amorphous SiO2 surface with an OH density of 4.1 nm⁻², reaction O-H* + Ru(tmm)(CO)3 → O-Ru(CO)3(tmm·H)* (Ru(tmm)(CO)3 = tricarbonyl(trimethylenemethane)ruthenium) at a full inhibitor layer of CF3COOH (bound by CF3COOH + OH* → C2O2F3* + H2O; 3.4 per nm²), surface cell area 1.45 nm², p = 10 Pa by transition-state theory on ωB97M-V//r²SCAN+rVV10 (remark: not checked against measurements; a higher saddle may lie on the way; from a constrained structure, not a true saddle; one patch of a glass that a learned potential made; the product can fall back, so it assumes a further step that takes 1 s; the slab has a lower form; with estimated vibrations) -> log10 of the net rate per site in s⁻¹ at 150 °C, ignoring competing reactions -26.3, log10 of the net rate per site in s⁻¹ at 250 °C, ignoring competing reactions -24.0, log10 of the net rate per site in s⁻¹ at 350 °C, ignoring competing reactions -22.5